{"compound": "reaction AlH2(EtCp)* → AlH2* + (EtCp)* on Al-terminated NiAl(100)", "method": "optB88-vdW//rev-vdW-DF2", "remark": "the same calculation in rev-vdW-DF2 missed its lab check; an adsorbate's ring lies on the surface, and has nearly left its metal; the barrier may be far too high, as the top wasn't joined to the reactant; no saddle, as the path falls straight to the products", "energy of the proposed path's top above the adsorbed reactant [eV]": 0.32}
{"compound": "non-crystalline In–Ga–Zn oxide with [In]:[Ga]:[Zn] = 2:3:1", "system": "metal with a share of the trapped electrons at interstitial H (charge -1; with two electrons trapped on metals)", "method": "HSE06 on r²SCAN geometries", "remark": "such values missed their lab check, which had only other elements; a learned potential made the glass; some sites may ionize in a larger cell; some sites aren't minima in HSE06; some sites include a lasting rearrangement of the glass; most sites are probably less stable than at charge +1", "size of the quadrupole coupling C_Q of ¹¹⁵In (mean over 33 sites where that is In) [MHz]": 294, "size of the quadrupole coupling C_Q of ¹¹⁵In (lowest of 33 sites where that is In) [MHz]": 136, "size of the quadrupole coupling C_Q of ¹¹⁵In (highest of 33 sites where that is In) [MHz]": 532, "scatter (1σ) of the size of the quadrupole coupling C_Q of ¹¹⁵In (over 33 sites where that is In) [MHz]": 90, "size of the quadrupole coupling C_Q of ¹¹⁵In (mean over the 7 sites where it's bonded to 3 O) [MHz]": 302, "size of the quadrupole coupling C_Q of ¹¹⁵In (mean over the 22 sites where it's bonded to 4 O) [MHz]": 296}